DFT results

Formula, Space group, Case, Theory, Result
tetragonal Sc-Pt-Au compound Sc5PtAu4, No. 123, -, PET-OMat-S (machine-learned potential), lowest optical phonon at the zone centre (negative if imaginary) 35.77 cm⁻¹
YLuCr2O8, I-4m2, spins ferromagnetic, r²SCAN, density of states within about 0.4 eV of the Fermi level 0.358 states/eV per atom; spin polarisation near the Fermi level 99.95 %; largest spin moment on one atom 1.030 μB